Calculated properties

formula & symmetry & case & theory & result \\
\hline
ZnO & P63mc & hexagonal wurtzite, (0001)[1-100] shear superimposed on a constant hydrostatic tensile preload of 2 GPa, other stresses relaxed, stress and strain zeroed after preloading & DFT (r2SCAN) & ΔH_strain at 36.8% shear strain 159.9 meV per atom; ΔH_strain at 38.5% shear strain 169.8 meV per atom \\
TiAl & P4/mmm & L10 structure, under a constant hydrostatic tension of 2 GPa, in tension along [001], other stresses relaxed, stress and strain counted from the hydrostatic state & DFT (r2SCAN) & deformation enthalpy at 1% elongation 0.7 meV per atom; deformation enthalpy at 2.5% elongation 4.1 meV per atom \\
ZrN & Fm-3m & stretched along [111] with all other stress components relaxed to a constant 2 GPa hydrostatic tension, stress and strain in excess of their hydrostatic values & DFT (r2SCAN) & deformation enthalpy at 1% elongation 1.2 meV per atom; deformation enthalpy at 2.5% elongation 7.6 meV per atom; deformation enthalpy at 5% elongation 30.0 meV per atom; deformation enthalpy at 7.5% elongation 66.8 meV per atom; deformation enthalpy at 10% elongation 117.6 meV per atom; deformation enthalpy at 12.5% elongation 181.6 meV per atom \\